Q: What does PBE give for SrBaRu₂O₆ (Fm3̄m, No. 225) (4 GPa)?
A: The calculated bandgap is 0.0 eV.

Q: What does r2SCAN+D3(BJ) give for GaBNP (P6̄m2, No. 187)?
A: The volume per atom is 16 Å^3/atom.